Compound; Space group; Case; Theory; Remark; Formation energy [eV]
Ag3Al5 intermetallic; P2/m, no. 10; neutral vacant Al site (next to 5 Ag and 7 Al), 32-atom supercell, Ag-rich conditions; PBEsol; -; 0.9
ordered HfS0.6SeTe0.4; P3m1, no. 156; neutral S antisite on the Se site (site 5 of 5), 45 atoms per supercell, pure elements as reference; r2SCAN+D3(BJ); -; -0.5
WCrCo2 intermetallic; P4/mmm, no. 123; neutral vacant Cr site, 32 atoms per supercell, pure elements as reference; r2SCAN+rVV10; -; 2.2
Pb3SSeTe; P3m1; neutral Te vacancy (site 2 of 2), 36-atom cell, from the pure elements; PET-OMat-S (machine-learned potential); -; 1.8
ordered Hf0.25Zr0.75SSe; P3m1, no. 156; neutral vacant Se site (next to 1 Hf and 2 Zr), 36 atoms per supercell, pure elements as reference; N12; doubtful: it includes the strain energy of another functional's geometry; 2.3
Ru3CuAl4 intermetallic; P4/mmm, no. 123; neutral interstitial O atom, 32 atoms per supercell, pure elements as reference; PBEsol; -; -0.9
calcium scandium molybdenum oxide CaSc2MoO6; R3, no. 146; neutral Ca antisite on the Sc site (site 1 of 2), 40 atoms per supercell, pure elements as reference; r2SCAN+rVV10; -; 0.8
In3AlP3As; Cm; neutral In-on-Al antisite (next to 3 As and 1 P), 32-atom cell, from the pure elements; HSE06; doubtful: it includes the strain energy of another functional's geometry; 0.7
Ga4AlN2As3; R3m; neutral N vacancy (next to 4 Ga), 30-atom cell, from the pure elements; PBEsol; doubtful: it relaxed to a cell whose proportions differ from the given one's by over 8%; 0.7
RuBr3 (ruthenium(III) bromide); P63/mcm, no. 193; neutral Br self-interstitial, 24-atom supercell, Ru-rich conditions; r2SCAN+rVV10; -; 2.2
Mg9LaY2 intermetallic; C2/m, no. 12; neutral vacant Mg site (site 2 of 3), 36 atoms per supercell, pure elements as reference; OFR2; doubtful: it includes the strain energy of another functional's geometry; 1.0
SnZnSe2; P63mc; neutral Sn vacancy, 32-atom cell, from the pure elements; HSE06+D3(BJ); doubtful: it includes the strain energy of another functional's geometry; 2.4
Hf6RuAl2; P-62m; neutral Ru-on-Hf antisite (13-fold site), 27-atom cell, from the pure elements; AM05; doubtful: it includes the strain energy of another functional's geometry; 0.7
Pd5SnGe; P4/mmm; neutral Sn vacancy, 28-atom cell, from the pure elements; PBEsol; -; 3.9
Zr5AlSn3 intermetallic; P63/mcm, no. 193; neutral Sn self-interstitial, 36 atoms per supercell, pure elements as reference; SG4; doubtful: it includes the strain energy of another functional's geometry; 3.0
Pb3Sn3SeTe5; P2/m, no. 10; neutral vacant Pb site (next to 2 Se and 4 Te), 24 atoms per supercell, pure elements as reference; PBEsol; -; 1.3
YPt2Pd intermetallic; P4/mmm, no. 123; neutral Pd self-interstitial, 32 atoms per supercell, pure elements as reference; PET-OMat-S (machine-learned potential); -; 2.2
indium gallium nitride In2GaN3; Cc, no. 9; neutral interstitial Li atom, 36 atoms per supercell, pure elements as reference; MS1; doubtful: it includes the strain energy of another functional's geometry; 0.7
Mo4Co3 intermetallic; Cmmm, no. 65; neutral Mo antisite on the Co site, 28-atom supercell, Co-rich conditions; HSE06; doubtful: it includes the strain energy of another functional's geometry; -0.9
Ga3AlP2As2; Fmm2; neutral As-on-P antisite, 32-atom cell, from the pure elements; PET-OMat-S (machine-learned potential); -; 0.2
SnGe6STe6; Cm, no. 8; neutral vacant Te site (site 5 of 6), 42 atoms per supercell, pure elements as reference; r²SCAN; -; 1.5
GeSi7C2; R3m; neutral Si vacancy (site 2 of 7), 30-atom cell, from the pure elements; TM; doubtful: it includes the strain energy of another functional's geometry; 1.7
InGa6P3As4; P1, no. 1; neutral vacant Ga site (site 6 of 6), 28 atoms per supercell, pure elements as reference; HSE06; doubtful: it includes the strain energy of another functional's geometry; 4.7
ordered Si0.5Ge0.25Sn0.25; Ama2, no. 40; neutral vacant Sn site, 32 atoms per supercell, pure elements as reference; r²SCAN; -; 0.1